Formula, Space group, System, Functional, Result
rhombohedral KAcS₂ (101̄4), R3̄m, -, r²SCAN+rVV10, ionization potential 4.82 eV
hexagonal Al₃BS₆, P6₃, -, HSE06, calculated band gap 3.88 eV
cubic NaSrGe₂O₆ (110), Fm3̄m, -, r²SCAN+rVV10, surface energy 1.20 J/m²
YGaH, Cmcm, spin-orbit: if heavy, r²SCAN, "phonon-limited resistivity at 300 K along the best direction in r2SCAN, with any correction for spin-orbit coupling 23.33 μΩ cm; ratio of the highest to the lowest resistivity by direction in r2SCAN, with any correction for spin-orbit coupling 1.57; phonon-limited resistivity at 77 K by Ziman's formula in r2SCAN, with any correction for spin-orbit coupling 4.83 μΩ cm; rise of the phonon-limited resistivity with temperature at 300 K in r2SCAN, with any correction for spin-orbit coupling 0.397 % per K; Drude lifetime of the electrons at 300 K 8.3 fs; plasma energy in r2SCAN 4.51 eV"